formula & symmetry & system & functional & result \\
\hline
NaBa$_4$B$_3$N$_6$ & #229 & (100) surface plane & r²SCAN & γ$_{surf}$ 0.8 J/m^2 \\
Mn$_2$InSbO$_6$ & #1 & - & r2SCAN+U & mean atomic volume 12 Å³ per atom \\
Sc$_{23}$RhTe$_{12}$S$_{24}$ & #25 & - & HSEsol & calculated electronic band gap 1.5 eV \\
InVO$_4$ & #63 & - & r²SCAN & calculated minimum vertical gap between the valence and conduction bands 3.60 eV \\